crystal & space group & case & theory & remark & result \\
\hline
NbMo$_3$ & P$\bar{1}$, no. 2 & - & r2SCAN & doubtful: it includes the strain energy of another functional's geometry & energy relative to the P2/m ordering -8.328 meV per atom \\
Sr$_2$HfTiO$_6$ & Amm2, no. 38 & - & PBEsol & without LO-TO splitting & highest phonon wavenumber at q = 0 (without LO–TO splitting) 781 cm^-1 \\
CrFeAs2 & Pmc21 & - & PBE & doubtful & heat of formation -0.18 eV per atom \\
MoReS4 & - & sheet & r2SCAN & - & work function 4.60 eV \\
Ag$_3$MnFe$_2$O$_6$ & P$\bar{3}$m1, no. 164 & - & PBE+U & - & heat of formation -1.29 eV per atom \\
SnSi$_4$Ge$_5$ & Cm, no. 8 & -1% [001] uniaxial strain & HSE06@PBE & - & computed bandgap energy 0.88 eV \\
α-NaS & P-62m & - & PBE & - & average electron effective mass 0.38 mₑ \\
HgZnSiSe2S2 & P-4 & - & PBE0 & - & computed bandgap energy 2.79 eV \\